r²SCAN+rVV10 gives a slab model of the monoclinic ZrO$_{2}$ ($\bar{1}$01) surface (P21/c, free-standing, 8 cation layers) (before adsorption) (remark: the same calculation in HSE06 missed its lab check; the k-mesh can miss a band edge) an IE from the bulk valence band edge (two-face mean) of 6.67 eV. r²SCAN+rVV10 gives a substrate-free Hf$_{0.5}$Zr$_{0.5}$O$_{2}$ film 6 cation layers thick, cut parallel to the (100) plane of the non-polar Pbcn crystal (indexed on a 4.9 × 5.7 × 5.2 Å cell, Hf and Zr in alternate planes, in-plane lattice relaxed, with areas as cut, bare) (remark: not checked against measurements; the k-mesh can miss a band edge) a mean ionization potential (IP) of the top and bottom surfaces of 7.77 eV, an E$_{vac}$ − E$_{CBM}$ averaged over both faces of 3.10 eV and a calculated E$_{gap}$ (counting any surface states) of 4.67 eV. r²SCAN+rVV10 gives a Pca2_1 HfO$_{2}$ (100) slab in vacuum (6 cation layers) (polar axis ∥ c, surface O-to-F exchange (2 F per O) at a coverage of 1 exchanged O per 25 Å² on each face) (remark: the same calculation in HSE06 missed its lab check; the k-mesh can miss a band edge) an IE from the bulk valence band edge (two-face mean) of 8.30 eV.